DFT results

AgAlP2S6 [C2]
functional: r2SCAN+rVV10 and r2SCAN
C11: 124 GPa
C12: 45.3 GPa
C13: 5.5 GPa
C22: 125 GPa
C23: 6.3 GPa
C33: 35.6 GPa